Computed values

tetragonal Cu4Ti (space group I4/m), Mg substituting for Ti, 1/6 substitution
functional: PET-MAD-S 1.6 (machine-learned potential)
substitutional energy: 0.4 eV

triclinic Mo3Ta (space group P-1), W substituting for Mo (site 3 of 4), 1/24 substitution
functional: DFT (r2SCAN)
substitutional energy: 0.1 eV

hexagonal Co5Ir (space group P-62m), Fe substituting for Co (next to 9 Co and 3 Ir), 1/30 substitution
functional: r²SCAN+rVV10
remark: doubtful: it includes the strain energy of another functional's geometry
substitutional energy: 0.1 eV

B-Ta2O5 (space group C2/c), Au substituting for Ta, 1 in 12
functional: hybrid DFT (HSE06)
remark: doubtful: it includes the strain energy of another functional's geometry
substitutional energy: 13.1 eV